Within r²SCAN+U, LiAuCr₂O₄ (lithium gold chromium oxide) in Cm, #8 is found to have a ρ of 7.38 g/cm^3 and a ΔE vs. competing phases of 30 meV atom⁻¹.